[rev-vdW-DF2] the reaction Ru(chd)(CO)* → Ru(chd)* + CO* on Ru(10-15), chd: 1,3-cyclohexadiene (remark: this method puts whole depositions too far uphill): reaction energy E_rxn, non-interacting separate adsorbates = -0.37 eV
[r²SCAN+rVV10//rev-vdW-DF2] step in which adsorbed NH₃ and adsorbed I react to give adsorbed NH₂ and adsorbed HI on Co(0001) (remark: not checked against measurements): reaction energy E_rxn, non-interacting separate adsorbates = 2.09 eV
[r²SCAN+rVV10//rev-vdW-DF2] splitting of chemisorbed TaI₄ into adsorbed TaI₃ and an iodine adatom on Si-terminated TaSi₂(10-12) (remark: this method puts whole depositions too far uphill; the surface itself rearranges): reaction energy E_rxn, non-interacting separate adsorbates = -0.68 eV
[HSE06-D3(BJ)//r²SCAN+rVV10 with a ωB97M-V cluster correction] Si(111) covered by 1 ML H (one per top Si atom), etch step (*Si)SiH(OH)2 + H(g) → *Si• + SiH2(OH)2(g) (H• breaking the last Si-Si back bond), cell area 1.15 nm² (remark: not checked against measurements): reaction energy ΔE = E(separated products) − E(separated reactants) = -0.92 eV, reaction energy from the separated reactants to the adsorbed products, before desorption = -1.26 eV, desorption energy of the product molecule = 0.34 eV
[r²SCAN+rVV10//rev-vdW-DF2] reaction cyclo[C(CH2CH3)(SiH3)CHCHCHCH]* → cyclo[C(CH2CH3)(SiH2)CHCHCHCH]* + H* on Ni/Si-terminated NiSi(010) (axes b < a < c) (remark: not checked against measurements): reaction energy E_rxn, non-interacting separate adsorbates = -0.55 eV
[optB88-vdW//r²SCAN+rVV10] bare W(110), reaction Hf(NMe2)4 → C8H23HfN4* + H* (by C-H scission; Hf(NMe2)4 = tetrakis(dimethylamido)hafnium) at a full inhibitor layer of 1,3-diisopropylimidazol-2-ylidene (bound by IiPr → C9H15N2* + ½ H2; 1.3 per nm²), less one molecule per cell,, 1.48 nm² cell (remark: not checked against measurements; its electronic state is in doubt): adsorbed-product state energy with respect to the isolated reactants = -3.07 eV
[RPBE//rev-vdW-DF2] the reaction CHCHCCHC* → CCHCCHC* + H* on Ni(111) (remark: not checked against measurements): reaction energy E_rxn, non-interacting separate adsorbates = 0.20 eV
[r²SCAN+rVV10] O-bound Ru(CO)₃(TMM·H) complex from the reaction of Ru(TMM)(CO)₃ (TMM = trimethylenemethane) with surface O-H on amorphous SiO₂ having 4.1 OH per nm², reaction Ru(CO)3(tmm·H)* + H2 → RuH(CO)3(tmm·H)* + H* (with that H on an atom that held the fragment), supercell area of 1.45 nm² (remark: not checked against measurements; a product has no bond to the surface, and might desorb; one patch of a glass that a learned potential made; other bonds change too; the slab has a lower form): adsorbed-product state energy with respect to the isolated reactants = -0.40 eV
[RPBE//rev-vdW-DF2] decomposition of adsorbed MoO₂(NH)Br to adsorbed MoO₂Br and NH over the Mo/N-terminated (001) surface of β-Mo₂N (remark: this method puts whole depositions too far uphill; the program warned about an electronic state): reaction energy E_rxn, non-interacting separate adsorbates = 0.11 eV
[r²SCAN+rVV10] Si-H/NH-terminated β-Si₃N₄(0001) (6.0 and 6.0 nm⁻², respectively), reaction Si-H* + RuO4 → Si-(RuO4·H)*, supercell area of 1.50 nm² (remark: not checked against measurements): reaction energy before product desorption, relative to the separated reactants, with the surface annealed = -3.35 eV
[r²SCAN+rVV10] a-HfO₂ (6.7 OH/nm²), reaction O-H* + Ru(tmm)(CO)3 → O-Ru(CO)3(tmm·H)* (Ru(tmm)(CO)3 = tricarbonyl(trimethylenemethane)ruthenium) at a full inhibitor layer of ethanol (bound by EtOH + OH* → C2H5O* + H2O; 5.9 per nm²), less one molecule per cell,, supercell area of 1.19 nm² (remark: not checked against measurements; one patch of a glass that a learned potential made): adsorbed-product state energy with respect to the isolated reactants = 1.21 eV
[rev-vdW-DF2] CHCHCHCHC(ads) → CCHCHCHC(ads) + H(ads) on the Rh(111) surface (remark: not checked against measurements): reaction energy E_rxn, non-interacting separate adsorbates = -0.23 eV
[r²SCAN+rVV10] wurtzite-structure (B4) CoO(0001) with 5.7 bridging OH per nm², standing in for the native oxide of cobalt, reaction O-H* + Hf(NMe2)4 → O-Hf(NMe2)3* + HNMe2 (Hf(NMe2)4 = tetrakis(dimethylamido)hafnium) at a full inhibitor layer of aniline (bound by aniline + OH* → C6H6N* + H2O; 3.6 per nm²), supercell area of 1.40 nm² (remark: not checked against measurements; a product has no bond to the surface, and might desorb; a surface atom is drawn up, over an unknown barrier): adsorbed-product state energy with respect to the isolated reactants = -0.58 eV, net reaction energy with reactants and products at infinite separation = -0.09 eV
[RPBE//r²SCAN+rVV10] Nb(110) with a terrace Cl density of 4.9 per nm², etch step *NbO + *Cl → NbOCl(g) (the Nb is an adatom, and takes Cl from the terrace), cell area 1.23 nm² (remark: not checked against measurements; its electronic state is in doubt; the open-shell product is less sure): ΔE_rxn (to separated products) = 3.63 eV
[rev-vdW-DF2//r²SCAN+rVV10] a-Ta₂O₅ (4.7 OH/nm²), reaction [C2H3O2]* + MoO2Cl2 → Cl* + [C2H3O2]MoO2Cl* at a full inhibitor layer of acetic acid (bound by AcOH + OH* → C2H3O2* + H2O; 3.9 per nm²), less one molecule per cell,, supercell area of 1.27 nm² (remark: not checked against measurements; in the adsorbed product the ligand only bridges to the surface; one patch of a glass that a learned potential made; the slab has a lower form): adsorbed-product state energy with respect to the isolated reactants = -0.99 eV
[rev-vdW-DF2//r²SCAN+rVV10] bare Ge(100), with buckled dimers (p(2×2)), reaction SiH3Me → SiH2Me* + H* (SiH3Me = methylsilane), 1.28 nm² cell (remark: not checked against measurements): adsorbed-product state energy with respect to the isolated reactants = -1.24 eV